Computed values

crystal; space group; case; method; result
Sc6Al2CN; Fm-3m; -1.2% uniaxial strain along [111]; r2SCAN; volume 17.5 Å³ per atom
BaCa; P4/mmm; -; HSE06; theoretical band gap 0.00 eV
hexagonal TaSi2C3; P63mc, no. 186; -; MACE-MPA-0 (machine-learned potential); lowest optical phonon at the zone centre (negative if imaginary) 51.99 cm⁻¹
Li2InGaTe4; I-4; at 8 GPa; MS0; theoretical smallest direct gap 2.389 eV